Computed values

melilite-type Ba2CuGe2O7, P incorporated on the O sublattice (P_O) (next to 2 Ge), 1 in 28 | SevenNet-l3i5 (machine-learned potential) | substitution energy 5.02 eV
W3Mo3Al2 in Pmm2, orthorhombic, vanadium incorporated on the W sublattice (site 1 of 2), 1 in 12 | HSE06 | substitution energy -0.51 eV
In3Ga2AsSb4 in C2, monoclinic, Ge incorporated on the Ga sublattice (Ge_Ga) (site 2 of 2), 1 in 6 | optPBE-vdW (remark: doubtful) | substitution energy 0.78 eV
Zr2InN in P63/mmc, Bi substituting for In, 1 in 8 | r²SCAN+SOC | substitution energy 0.72 eV
MgSc4ZnO8 in R3m, rhombohedral, In incorporated on the Zn sublattice (In_Zn), 1 in 4 | GGA-PBEsol | substitution energy 1.54 eV
Zr5SnSb2 in C2/c, monoclinic, Zn incorporated on the Sn sublattice (Zn_Sn), 1 in 4 | r²SCAN | substitution energy 0.02 eV
Hf4SbAs2P in P-6m2, hexagonal, Sn incorporated on the Sb sublattice (Sn_Sb), 1 in 4 | r²SCAN+D3(BJ)+SOC (remark: doubtful: it includes the strain energy of another functional's geometry) | substitution energy 0.74 eV
Ti6O7 in C2/m, monoclinic, Se incorporated on the O sublattice (Se_O) (site 3 of 4), 1 in 14 | SCAN+rVV10 (remark: doubtful: it includes the strain energy of another functional's geometry) | substitution energy 5.31 eV
Ag3PSe4 in Pmn2_1, orthorhombic, Al incorporated on the P sublattice (Al_P), 1 in 4 | MACE-MPA-0 (machine-learned potential) | substitution energy -1.55 eV
Y5Ge3 in P6_3/mcm, hexagonal, K incorporated on the Y sublattice (K_Y) (8-fold site), 1 in 20 | GGA-PBEsol | substitution energy 2.38 eV
MgCdSTe in I2_12_12_1, orthorhombic, Cl incorporated on the S sublattice (Cl_S), 1 in 8 | mBEEF (remark: doubtful: it includes the strain energy of another functional's geometry) | substitution energy 0.75 eV
SrCaS2O8 in P-3m1, trigonal, Cl incorporated on the O sublattice (Cl_O) (1-fold site), 1 in 24 | AM05 (remark: doubtful: it includes the strain energy of another functional's geometry) | substitution energy 2.83 eV
Ba2P in Cmce, orthorhombic, Cs incorporated on the Ba sublattice (Cs_Ba), 1 in 16 | r²SCAN (remark: doubtful: the cells may differ in a second way, such as a distortion that only some of them made, so their differences needn't come from the stated change) | substitution energy 1.15 eV
ScNi2Al3 in P6_3/mmc, hexagonal, Cu incorporated on the Ni sublattice (Cu_Ni), 1 in 16 | HSE06 (remark: doubtful: it includes the strain energy of another functional's geometry) | substitution energy 1.03 eV
Sr2ZnO3 in C2/c, monoclinic, Al incorporated on the Zn sublattice (Al_Zn), 1 in 4 | MACE-MPA-0 (machine-learned potential) | substitution energy -3.22 eV
InGa3TeSe3 in P3m1, Sb substituting for Se (site 2 of 3), 1 in 12 | BEEF-vdW (remark: doubtful: it includes the strain energy of another functional's geometry) | substitution energy 1.50 eV
CdSb2O6 in P-31m, trigonal, Mo incorporated on the Sb sublattice (Mo_Sb), 1 in 6 | vdW-DF (remark: doubtful: it includes the strain energy of another functional's geometry) | substitution energy -2.67 eV
NbCrN in P4/nmm, tetragonal, P incorporated on the N sublattice (P_N), 1 in 8 | r²SCAN | substitution energy 4.23 eV
Hf4InGaN2 in P-6m2, hexagonal, C incorporated on the N sublattice (C_N), 1 in 8 | MACE-MPA-0 (machine-learned potential) | substitution energy 1.28 eV
CaZrTi2O7 in C2, monoclinic, N incorporated on the O sublattice (N_O) (site 3 of 4), 1 in 21 | HSE06 | substitution energy 5.49 eV
Mg2NiGa8 in Cmmm, orthorhombic, Al incorporated on the Ga sublattice (Al_Ga) (site 2 of 3), 1 in 24 | GGA-PBEsol | substitution energy 0.10 eV
BaCuSi2P3 in P2_1/m, monoclinic, La incorporated on the Ba sublattice (La_Ba), 1 in 6 | PBEsol+D3(BJ) (remark: doubtful: it includes the strain energy of another functional's geometry) | substitution energy 0.36 eV
B1 TiC, La incorporated on the Ti sublattice (La_Ti), 1 in 16 | SOGGA11 | substitution energy 5.72 eV
wadsleyite-type Zn2SiO4, Cd incorporated on the Zn sublattice (Cd_Zn) (site 2 of 3), 1 in 8 | MACE-MPA-0 (machine-learned potential) | substitution energy 0.95 eV